r²SCAN predicts that Ag$_3$TiF$_7$ in R3m has a mean atomic volume of 13.2 Å³ per atom.
r²SCAN predicts that ordered Ba$_{0.5}$Sr$_{0.5}$Ge in Pmc2$_1$ has an unsigned quadrupole coupling constant (QCC) of Sr of 41.9 MHz and a frequency of the uppermost Sr NQR line of 6.98 MHz.
r²SCAN predicts that Zr$_7$P$_4$ in C2/m has a shear modulus μ of 69.7 GPa, a Young's modulus (Y) of 180 GPa, a Poisson's ratio (μ) of 0.29, a crystal density of 6.16 g/cm3, a bulk modulus of elasticity of 144 GPa and a universal elastic anisotropy index of 0.64.
r2SCAN+rVV10 gives MnSnSe$_3$ in P2$_1$/m a logarithmic volume derivative of the magnetic moment of 0.21 and a bulk modulus of elasticity of 32.5 GPa.
r²SCAN predicts that Mg$_4$Pd$_5$Sn$_4$ in R3m has a worst-axis resistivity scaling figure of merit ρ$_0$ × λ of 16.3 ×10⁻¹⁶ Ω m².
HSE gives LiRhSe2 in P-3m1 a computed E$_{gap}$ of 1.30 eV.
r²SCAN gives BaHfRuO$_6$ in P312 a computed min. direct gap of 0.05 eV and a computed electronic band gap E$_g$ with SOC included of 0.06 eV.
HSE gives Fr₂NaBiBr₆ in Fm3̄m a computed min. direct gap of 4.09 eV, a computed electronic band gap E$_g$ with SOC included of 3.10 eV and a computed smallest direct gap including spin–orbit coupling (SOC) of 3.39 eV.